With r2SCAN with semicore states, we obtain for an O atom (bonded to 2 In and 1 Ga at 1.87 to 2.10 Å) in amorphous phase of InGaZnO₄ (270 K/ps quench) (pristine, quenched model 3) (remark: such values missed their lab check; a learned potential made the glass) a ¹⁷O quadrupolar coupling constant C_Q of 5.97 MHz.